First-principles data

In3SBr7 (P3m1) by r2SCAN+rVV10 => bromine 4p band centre (filled states only, valence band top at zero) -1.49 eV
Y4MnS7 (Cm) by r2SCAN => Curie-Weiss temperature θ<sub>CW</sub> -34 K; vs lab value: Y4MnS7 (monoclinic, Y5S7 type, C2/m): Curie-Weiss temperature = -20 K (magnetic susceptibility)
trigonal LiCeCu<sub>2</sub>P<sub>2</sub> (P-3m1) by r2SCAN => cell volume per atom 15.8 Å^3/atom
tetragonal Ca<sub>2</sub>CuSn (P4/mmm) by r2SCAN => ρ × λ (worst axis) 44.9 ×10⁻¹⁶ Ω m²
orthorhombic Ba<sub>4</sub>GdSbO<sub>8</sub> (Cmmm) by r2SCAN => mean Bader charge on barium atoms 1.55 e, mean Bader charge on gadolinium atoms 2.09 e, mean Bader charge on antimony atoms 3.01 e, mean Bader charge on oxygen atoms -1.41 e
K2Mn(SeO3)2 (R-3m) by r2SCAN+U => n(O 2p) per atom summed over filled states 5.0, oxygen 2p band centre (filled states only, valence band top at zero) -3.54 eV
monoclinic FeCo<sub>4</sub>Al (C2/m) by r2SCAN => saturation magnetisation μ_0M_s 1.64 T, spin polarization P at the Fermi energy -60 %
trigonal LiLa<sub>3</sub>B<sub>2</sub>O<sub>8</sub> (P-3m1) by r2SCAN => average volume of lithium atoms by Bader partitioning 2.8 Å^3, average volume of lanthanum atoms by Bader partitioning 17.2 Å^3, average volume of boron atoms by Bader partitioning 1.2 Å^3, average volume of oxygen atoms by Bader partitioning 12.2 Å^3
tetragonal Cu<sub>2</sub>ZnAsS<sub>4</sub> (I-42m) by r2SCAN => abs. cross section per particle volume (small sphere in water, 400–700 nm) 9.7 μm²/μm³, abs. cross section per particle volume (small sphere in water, 700–1350 nm) 4.6 μm²/μm³
hexagonal PrPdCd (P-62m) by r2SCAN => V<sub>zz</sub> at the Cd nucleus -1.71 ×10²¹ V/m², (V<sub>xx</sub> − V<sub>yy</sub>)/V<sub>zz</sub> at the Cd site 0.59
tetragonal Ca<sub>2</sub>Ni<sub>3</sub>AgAs<sub>4</sub> (P-4m2) by r2SCAN => single-crystal elastic constant C11 143 GPa, single-crystal elastic constant C12 71.7 GPa, single-crystal elastic constant C13 77.1 GPa, single-crystal elastic constant C33 162 GPa, single-crystal elastic constant C44 42.2 GPa, single-crystal elastic constant C66 30.5 GPa
Sr2GaGe3 (Cm) by r2SCAN => N_4d(E<sub>F</sub>) of Sr in states/(eV·Sr atom) 0.32, N_4s(E<sub>F</sub>) of Ga in states/(eV·Ga atom) 0.045, N_4p(E<sub>F</sub>) of Ga in states/(eV·Ga atom) 0.36, N_4s(E<sub>F</sub>) of Ge in states/(eV·Ge atom) 0.019, N_4p(E<sub>F</sub>) of Ge in states/(eV·Ge atom) 0.24
orthorhombic CsAlGeO<sub>4</sub> (Imm2) by r2SCAN => E<sub>f</sub> -2.46 eV per atom
tetragonal Zr<sub>2</sub>CuAg (P4mm) by r2SCAN => compression modulus 118 GPa
monoclinic RbAsF<sub>4</sub> (P2<sub>1</sub>) by r2SCAN => E<sub>f</sub> -2.57 eV per atom
monoclinic GdWO<sub>4</sub>I (C2/m) by HSE06 => theoretical direct band gap 2.27 eV, theoretical E<sub>g</sub> (with SOC) 1.90 eV